{"formula": "Zn7MgS5Se3", "sg": "#156", "xc": "AM05", "hole effective mass (harmonic mean over directions) [m₀]": 0.398}